DFT results

We ran DFT-PBE on Mn3Ni6InGa2 (P-3m1) (-1.2% biaxial strain in the (0001) plane) and found that its density of states within about 0.4 eV of the Fermi level is 0.677 states/eV per atom, its spin polarisation near the Fermi level is -27.42 %, its largest spin moment on one atom is 3.316 μB, its energy relative to the unstrained cell is 3.452 meV/atom and its mean in-plane stress, positive in tension is -3.594 GPa. When TaCr5N6 (P-6m2) (at 12 GPa) is calculated with SCAN, the density of states within about 0.4 eV of the Fermi level is 0.627 states/eV per atom. We ran DFT (LDA) on Pb2Si6C5Ge3 (P3m1) and found that its density of states within about 0.4 eV of the Fermi level is 0.260 states/eV per atom. When TaCo3 (R-3m) (at 15 GPa) is calculated with DFT-PBE, the density of states within about 0.4 eV of the Fermi level is 0.955 states/eV per atom. We ran DFT-PBEsol on KAu4In6 (P-6m2) and found that its density of states within about 0.4 eV of the Fermi level is 0.325 states/eV per atom. When HfW3C2 (P63/mmc) (+1% biaxial strain in the (0001) plane) is calculated with DFT (LDA), the density of states within about 0.4 eV of the Fermi level is 0.754 states/eV per atom. When TiMoN2 (P3m1) is calculated with DFT (LDA), the density of states within about 0.4 eV of the Fermi level is 0.452 states/eV per atom. We ran BLYP on MnFe2Ni9 (Cmmm) (+1.6% biaxial strain in the (001) plane) and found that its density of states within about 0.4 eV of the Fermi level is 0.770 states/eV per atom, its spin polarisation near the Fermi level is -41.02 % and its largest spin moment on one atom is 3.162 μB. When Ag3Cu9Sn4 (Pm) (+4.5% uniaxial strain along [001], other dimensions held) is calculated with RPBE (remark: doubtful), the density of states within about 0.4 eV of the Fermi level is 0.287 states/eV per atom and the energy relative to the unstrained cell is 10.99 meV/atom. When μ-Nb7Co6 is calculated with DFT-PBEsol, the density of states within about 0.4 eV of the Fermi level is 1.122 states/eV per atom. We ran DFT (r2SCAN) on Ge2GaSb3Te4Se4 (Cm) and found that its density of states within about 0.4 eV of the Fermi level is 0.248 states/eV per atom. We ran DFT-PBEsol on Mn2SiO4 (Fd-3m) (remark: not the ground state; doubtful) and found that its density of states within about 0.4 eV of the Fermi level is 0.238 states/eV per atom and its spin polarisation near the Fermi level is 45.26 %. When B3N2Sb (P-6m2) is calculated with vdW-DF (remark: doubtful), the density of states within about 0.4 eV of the Fermi level is 0.153 states/eV per atom. When TaAsI (P-6m2) is calculated with r2SCAN+D3(BJ), the density of states within about 0.4 eV of the Fermi level is 0.672 states/eV per atom. When NbSiC2 (P3m1) (+0.75% uniaxial strain along [1-100]) is calculated with AM05, the density of states within about 0.4 eV of the Fermi level is 0.409 states/eV per atom. We ran DFT (LDA) on Na5LiTe6 (P-62m) and found that its density of states within about 0.4 eV of the Fermi level is 0.366 states/eV per atom. When Sc12MnCoTe4 (P-62m) (+2.25% biaxial strain in the (0001) plane) is calculated with DFT-PBEsol, the density of states within about 0.4 eV of the Fermi level is 1.043 states/eV per atom, the energy relative to the unstrained cell is 9.600 meV/atom and the mean in-plane stress, positive in tension is 3.192 GPa. When In5GaSbBi5 (Pmm2) is calculated with PBE+D3(BJ), the density of states within about 0.4 eV of the Fermi level is 0.357 states/eV per atom. When HfNb3O8 (Immm) (at 3 GPa) is calculated with optB88-vdW, the density of states within about 0.4 eV of the Fermi level is 0.545 states/eV per atom. We ran GFN1-xTB (tight binding) on TaW3S8 (Pmm2) (at 2 GPa) and found that its density of states within about 0.4 eV of the Fermi level is 0.284 states/eV per atom. We ran DFT-PBEsol on Ti2NbMoS8 (C2/m) (+1% biaxial strain in the (100) plane) and found that its density of states within about 0.4 eV of the Fermi level is 0.480 states/eV per atom, its energy relative to the unstrained cell is 0.923 meV/atom and its mean in-plane stress, positive in tension is 1.020 GPa. When WV2ReS8 (Pmm2) (on the lattice of WMo2ReS8) is calculated with r2SCAN+rVV10, the density of states within about 0.4 eV of the Fermi level is 0.261 states/eV per atom. We ran DFT-PBEsol on ordered Hf0.5Zr0.5NbO4 (P-4m2) (+3% biaxial strain in the (001) plane) (remark: doubtful) and found that its density of states within about 0.4 eV of the Fermi level is 0.498 states/eV per atom. When ordered PtS0.5Se1.5 (Pm) (Pm order with 33% unlike pairs) is calculated with rVV10, the density of states within about 0.4 eV of the Fermi level is 0.198 states/eV per atom.